Simulation summary

Q: What does DFT-PBEsol give for BaCaPd2Si2 (Pmm2)?
A: The density is 5.342 g/cm³, the mean distance to the nearest neighbour is 2.680 Å, the lattice constant a is 4.092 Å, the lattice constant b is 4.633 Å, the lattice constant c is 7.319 Å and the mean distance from the Pd site to its 3 nearest neighbours is 2.402 Å.

Task: estimate the DFT-PBEsol result for CMg3Te (Pm-3m) ((001) plane strained biaxially by -1.2%).
Answer: density 4.044 g/cm³, mean distance to the nearest neighbour 2.394 Å, shortest distance from Mg to its first shell of neighbours 2.203 Å, longest distance from Mg to its first shell of neighbours 2.247 Å and strain normal to the (001) plane 0.791 %

Q: What does DFT (LDA) give for AlGa2P3 (Cc)?
A: The density is 3.633 g/cm³, the mean distance to the nearest neighbour is 2.339 Å, the lattice constant a is 6.622 Å, the lattice constant b is 11.47 Å, the lattice constant c is 6.622 Å and the β of the conventional cell is 109.5 °.

Q: What does DFT-PBEsol give for AgBr2Cu (R3m)?
A: The density is 5.484 g/cm³, the mean distance to the nearest neighbour is 2.475 Å, the lattice constant a is 4.062 Å, the lattice constant c is 21.05 Å and the mean distance from the Cu site to its 4 nearest neighbours is 2.447 Å.

Task: estimate the DFT-PBE result for AsMn3P2Pd3 (P-62m).
Answer: density 7.650 g/cm³, mean distance to the nearest neighbour 2.489 Å, lattice constant a 6.480 Å, lattice constant c 3.707 Å and mean distance from the Pd site to its 12 nearest neighbours 2.792 Å

Task: estimate the PBE+D3(BJ) result for HfSnTe4 (P-3m1).
Answer: density 7.418 g/cm³, mean distance to the nearest neighbour 2.912 Å, lattice constant a 3.994 Å, lattice constant c 13.08 Å and mean distance from the Te site to its 3 nearest neighbours 2.912 Å

Task: estimate the DFT-PBEsol result for MnPtNi6 (P4/mmm).
Answer: density 11.12 g/cm³, mean distance to the nearest neighbour 2.486 Å, lattice constant a 3.554 Å, lattice constant c 7.118 Å and mean distance from the Mn site to its 12 nearest neighbours 2.489 Å

Task: estimate the DFT-r2SCAN result for Be2Cl6Zn (C222).
Answer: density 1.948 g/cm³, mean distance to the nearest neighbour 2.053 Å, lattice constant a 6.468 Å, lattice constant b 10.85 Å, lattice constant c 7.198 Å and mean distance from the Cl site to its first shell of neighbours 2.031 Å

Q: What does DFT-PBE give for Hf3O8Sn (Amm2)?
A: The density is 9.358 g/cm³, the mean distance to the nearest neighbour is 2.052 Å, the lattice constant a is 3.584 Å, the lattice constant b is 7.252 Å, the lattice constant c is 10.68 Å and the mean distance from the Sn site to its 4 nearest neighbours is 2.063 Å.

Q: What does DFT-PBEsol give for Ta6GaAl (Pm-3)?
A: The density is 14.45 g/cm³, the mean distance to the nearest neighbour is 2.640 Å, the lattice constant a is 5.141 Å and the mean distance from the Ta site to its 14 nearest neighbours is 2.987 Å.

Task: estimate the DFT-PBE result for Mg3SeTe2 (P3m1).
Answer: density 3.540 g/cm³, mean distance to the nearest neighbour 2.703 Å, lattice constant a 4.478 Å, lattice constant c 11.00 Å and mean distance from the Mg site to its 4 nearest neighbours 2.747 Å

Q: What does DFT-PBEsol give for spinel MgRh2O4 (Fd-3m)?
A: The density is 6.302 g/cm³, the mean distance to the nearest neighbour is 2.018 Å, the lattice constant a is 8.527 Å and the mean distance from the Rh site to its 6 nearest neighbours is 2.043 Å.
When it is measured, a = 8.53 Å (spinel).

Q: What does rev-vdW-DF2 give for Pb2AsF (Pmmn)?
A: The density is 8.338 g/cm³, the mean distance to the nearest neighbour is 2.684 Å, the lattice constant a is 4.145 Å, the lattice constant b is 4.858 Å, the lattice constant c is 10.05 Å and the mean distance from the Pb site to its first shell of neighbours is 2.843 Å.

Q: What does DFT-PBE give for CoMgO2 (Pmmm)?
A: The density is 5.042 g/cm³, the mean distance to the nearest neighbour is 2.103 Å, the lattice constant a is 2.937 Å, the lattice constant b is 3.010 Å, the lattice constant c is 4.293 Å and the mean distance from the Mg site to its 6 nearest neighbours is 2.117 Å.

Q: What does DFT-PBEsol give for AsBaNiO6Sr (P4/nmm)?
A: The density is 6.538 g/cm³, the mean distance to the nearest neighbour is 2.055 Å, the lattice constant a is 5.472 Å and the lattice constant c is 7.712 Å.

Task: estimate the PBE+D3(BJ) result for GaSbTe3 (R3m).
Answer: density 6.673 g/cm³, mean distance to the nearest neighbour 2.901 Å, lattice constant a 4.125 Å, lattice constant c 29.10 Å and mean distance from the Ga site to its 6 nearest neighbours 2.884 Å